First-principles data

Crystal & Space group & System & Functional & Result \\
\hline
orthorhombic Y$_{2}$NiGe$_{6}$ & Cmmm, #65 & - & r²SCAN & permittivity at 633 nm (ε1) -2.4; permittivity at 633 nm (ε2) 23 \\
monoclinic K$_{2}$NpSnCl$_{8}$ & P2/m, #10 & 119Sn Mössbauer spectrum & r²SCAN & isomer shift against CaSnO3 or SnO2 (Sn) 4.27 mm/s; quadrupole splitting (Sn) 1.57 mm/s; field gradient Vzz (Sn) -18.8 ×10²¹ V/m²; field gradient's asymmetry (Sn) 0.21 \\
rhombohedral Ca$_{2}$Cu$_{2}$Zn$_{15}$ & R$\bar{3}$m, #166 & - & r²SCAN & unscreened plasma energy of free electrons 5.00 eV; least unscreened plasma energy over polarisations 4.58 eV; lowest plasmon 11.78 eV; plasmonic quality −ε1/ε2 at 633 nm 0.66; sunlight absorbed by an opaque piece 26 %; daylight through a 10 nm film 20 % \\
hexagonal Zr$_{2}$PdPtAl$_{2}$ & P$\bar{6}$m2, #187 & - & r²SCAN & absorption of a small sphere in water (400 to 700 nm) 15 μm²/μm³; absorption of a small sphere in water (700 to 1350 nm) 4.7 μm²/μm³ \\
triclinic C$_{12}$H$_{13}$CuN$_{3}$O$_{6}$ & P$\bar{1}$, #2 & - & r²SCAN+rVV10 & electrons per atom (filled shells, C 2p) 2.7; band centre from the valence band top (filled shells, C 2p) -5.43 eV; electrons per atom (filled shells, O 2p) 4.7; band centre from the valence band top (filled shells, O 2p) -4.45 eV \\
hexagonal Ba$_{2}$Ag$_{3}$In$_{6}$ & P$\bar{6}$2m, #189 & - & r²SCAN & permittivity at 633 nm (ε1) -5.7; permittivity at 633 nm (ε2) 17 \\
cubic CaZrIr$_{4}$ & F$\bar{4}$3m, #216 & - & r²SCAN & states at the Fermi level per eV per atom of its element (Ca 3d) 0.068; states at the Fermi level per eV per atom of its element (Zr 4d) 0.31; states at the Fermi level per eV per atom of its element (Ir 5d) 0.52 \\
tetragonal Cs$_{2}$CaF$_{4}$ & I4/mmm, #139 & - & HSE06 & calculated band gap 8.19 eV \\
triclinic Mn$_{6}$TiO$_{12}$ & P$\bar{1}$, #2 & - & HSE06 & sizes of the largest moments within atomic spheres (Mn) 3.32 μB \\
cubic TiCoNiGa & F$\bar{4}$3m, #216 & - & r²SCAN & permittivity at 633 nm (ε1) 15; permittivity at 633 nm (ε2) 33 \\
monoclinic AgC$_{5}$O$_{3}$NH$_{4}$S & C2, #5 & - & r²SCAN+rVV10 & elastic constant (C46) -1.7 GPa \\
orthorhombic CuInZrTe$_{3}$ & Pnma, #62 & - & r²SCAN+rVV10 & quadrupole coupling size (In) 75.2 MHz; highest NQR line (In) 12.4 MHz; field gradient Vzz (Zr) -3.58 ×10²¹ V/m²; field gradient's asymmetry (Zr) 0.16; quadrupole coupling size (Zr) 15.2 MHz; highest NQR line (Zr) 4.54 MHz \\
monoclinic Mg$_{2}$AuGa$_{2}$ & C2/m, #12 & - & r²SCAN & states at the Fermi level per eV per atom of its element (Au 5d) 0.068; states at the Fermi level per eV per atom of its element (Ga 4s) 0.051; states at the Fermi level per eV per atom of its element (Ga 4p) 0.47 \\
orthorhombic KNb$_{2}$PS$_{10}$ & Pca2$_{1}$, #29 & - & r²SCAN+rVV10 & distance to the next valence band 0.00 eV \\
tetragonal Ni$_{3}$IrGa$_{4}$ & I4/mmm, #139 & - & r²SCAN & colour CIELAB (L*) 74; colour CIELAB (a*) 0.00; colour CIELAB (b*) 2; colour CIELAB (C*) 2 \\
orthorhombic Y$_{2}$CoCuGe$_{4}$ & Amm2, #38 & - & r²SCAN & states at the Fermi level 0.35 per eV per atom \\
K6Br3Cl2F & C2/m & - & HSE06 & calculated band gap 5.68 eV \\
HfZr3Sn2N2 & P3m1 & - & r²SCAN & reflectance (450 nm) 57 %; reflectance (550 nm) 54 %; reflectance (633 nm) 50 %; reflectance (650 nm) 50 % \\
monoclinic La$_{6}$P$_{2}$NTe$_{3}$ & C2/m, #12 & - & r²SCAN+rVV10 & resistivity times mean free path along worst axis 53.4 ×10⁻¹⁶ Ω m² \\
AuSnGeAs & R3m & - & r²SCAN+rVV10 & volume 25.2 Å³/atom \\
LaNiRhAl2 & P4/nmm & - & r²SCAN & unscreened plasma energy of free electrons 3.59 eV; least unscreened plasma energy over polarisations 2.66 eV; lowest plasmon 13.54 eV; plasmonic quality −ε1/ε2 at 633 nm 0.08; sunlight absorbed by an opaque piece 39 %; daylight through a 10 nm film 23 % \\
monoclinic Y$_{6}$BiP$_{3}$Se$_{2}$ & C2/m, #12 & - & r²SCAN & states at the Fermi level 0.32 per eV per atom \\
tetragonal ScZn$_{4}$ & I4/mmm, #139 & - & r²SCAN & unscreened plasma energy of free electrons 6.67 eV; least unscreened plasma energy over polarisations 5.73 eV; lowest plasmon 12.56 eV; plasmonic quality −ε1/ε2 at 633 nm 0.48; sunlight absorbed by an opaque piece 33 %; daylight through a 10 nm film 35 % \\
orthorhombic Sr$_{6}$Al$_{2}$Bi & Immm, #71 & - & r²SCAN & magnetic moment 0.12 μB/atom \\